Computed values

According to r²SCAN+D3(BJ), a 2D form of InTe (indium telluride) (remark: doubtful: it includes the strain energy of another functional's geometry) has a formation energy per atom of -0.39 eV atom⁻¹.